formula & system & method & remark & result \\
\hline
clean TiN(100) surface & inhibitor layer of methanethiol (bound by MeSH → CH3S* + ½ H2), 1.78 nm² cell, 0.6 molecules per nm² & r2SCAN+rVV10 & its electronic state is in doubt & ⟨d(S–Ti)⟩ for bonds to the surface 2.64 Å; mean charge of a molecule's largest adsorbed fragment from Bader analysis -0.61 e; change in the cell's dipole moment from the uninhibited surface (positive if its positive end points outward) -0.29 e Å \\
the gas-phase dissociative electron attachment e⁻ + Ru(CO)3(OH2) → Ru(CO)2(OH2)⁻ + CO & - & B2GP-PLYP-D3(BJ)//ωB97X-D3(BJ) & not checked against measurements & thermodynamic threshold (T = 0 K) 0.62 eV \\
gas-phase dissociative electron attachment e⁻ + IrCp(CO)(N2) → IrCp(CO)⁻ + N2 & - & PBE0-D3(BJ)//ωB97X-D3(BJ) & not checked against measurements & thermodynamic threshold (T = 0 K) -0.06 eV \\
amorphous HfO$_{2}$ with 6.7×10¹⁴ OH/cm² & reaction [C11H19O2]* + HfCl4 → Cl* + [C11H19O2]HfCl3* at a full inhibitor layer of 2,2,6,6-tetramethyl-3,5-heptanedione (enol) (bound by Hthd + OH* → C11H19O2* + H2O; 1.7 per nm²), 1.19 nm² cell, gas at 10 Pa & transition-state theory on ωB97M-V//r2SCAN+rVV10 & not checked against measurements; an unconfirmed saddle; one patch of a glass that a learned potential made; with estimated vibrations & log10 of the first-order rate constant for reaction of the adsorbed species, in s⁻¹, at 250 °C 12.4; log10(forward TOF / s⁻¹) at 250 °C, without the back reaction 3.8 \\
reaction OsOCl$_{3}$(g) → OsCl$_{3}$(g) + O(g) & - & ωB97M-V//ωB97X-D3(BJ) & not checked against measurements & BDE at 0 K 4.92 eV \\
amorphous In-Ga-Zn oxide (In:Ga:Zn = 3:2:1) & O atom (bonded to 3 In and 1 Zn; to 3 In without the defect; 2.90 Å from the defect) at an O vacancy (charge 0; the missing O was bonded to 3 In and 1 Ga; nearest metals In at 1.4 Å, Ga at 2.1 Å, In at 2.3 Å, In at 2.6 Å and Zn at 3.3 Å) & HSE06 on r2SCAN geometries & such values missed their lab check; a learned potential made the glass; it may ionize in a larger cell; the sign means little, as η is near 1 & ¹⁷O quadrupolar coupling constant C_Q 3.04 MHz \\
reaction 3 IrF6(g) + 11/2 SiH2Cl2(g) → Ir3Si(s) + 9/2 SiF4(g) + 11 HCl(g) & - & r2SCAN+rVV10//rev-vdW-DF2 & this method missed its lab check, putting depositions too far uphill & electronic contribution to the reaction energy -35.22 eV; Gibbs free energy of reaction at 200 °C and 1 bar partial pressure of each gas -39.30 eV; Gibbs free energy of reaction at 300 °C and 1 bar partial pressure of each gas -40.12 eV; Gibbs free energy of reaction at 400 °C and 1 bar partial pressure of each gas -40.94 eV \\
vapor-phase conversion of GeCl$_{4}$ and Si$_{2}$H$_{6}$ into GeHCl$_{3}$ and SiH$_{3}$SiH$_{2}$Cl by exchange of ligands & - & PBE0-D3(BJ)//ωB97X-D3(BJ) & not checked against measurements & H(products) − H(reactants) at 298 K -26.2 kJ mol⁻¹ \\